Sb₃AsO₆ (P1̄, no. 2) / r2SCAN+rVV10 / magnetic moment 0.00 μ_B/atom
tetragonal PdS / DFT (r2SCAN) / magnetic moment 0.00 μ_B/atom
CaLa₂B₁₀O₁₉ (C2, no. 5) / DFT (r2SCAN) / magnetic moment 0.00 μ_B/atom
LiMgBN₂ (I4̄m2, no. 119) / hybrid DFT (HSE06) / magnetic moment 0.00 μ_B/atom